{"compound": "Pb4SnSe2Te3", "space_group": "C2/m", "method": "DFT (r2SCAN)", "computed direct gap E_g,dir [eV]": 0.636}